{"compound": "SrBa2O3", "space_group": "Fddd", "method": "r²SCAN", "mean longitudinal polar phonon [meV]": 51}
{"compound": "ordered In0.75Al0.25Sb", "space_group": "P-43m", "method": "r²SCAN+rVV10 and r²SCAN", "mean longitudinal polar phonon [meV]": 23}
{"compound": "RuP3", "space_group": "P-1", "method": "r²SCAN", "mean longitudinal polar phonon [meV]": 44}
{"compound": "ThOS", "space_group": "P4/nmm", "method": "r²SCAN", "mean longitudinal polar phonon [meV]": 51}
{"compound": "Bi3(TeO6)(BO3)", "space_group": "P63", "method": "r²SCAN", "mean longitudinal polar phonon [meV]": 52}
{"compound": "HgPb2O2Cl2", "space_group": "C2/m", "method": "r²SCAN+rVV10 and r²SCAN", "mean longitudinal polar phonon [meV]": 26}
{"compound": "BaIn2As2", "space_group": "P2/m", "method": "r²SCAN+rVV10 and r²SCAN", "mean longitudinal polar phonon [meV]": 20}
{"compound": "MoSeS", "space_group": "P-6m2", "method": "r²SCAN+rVV10 and r²SCAN", "mean longitudinal polar phonon [meV]": 38}
{"compound": "ordered Ga0.75Al0.25N", "space_group": "P-43m", "method": "r²SCAN", "mean longitudinal polar phonon [meV]": 95}
{"compound": "C12H14N4", "space_group": "P-1", "method": "r²SCAN+rVV10 and r²SCAN", "mean longitudinal polar phonon [meV]": 67}
{"compound": "Bi4CaO9", "space_group": "P2/c", "method": "r²SCAN", "mean longitudinal polar phonon [meV]": 46}
{"compound": "Ca3SbP", "space_group": "Pnma", "method": "r²SCAN+rVV10 and r²SCAN", "mean longitudinal polar phonon [meV]": 23}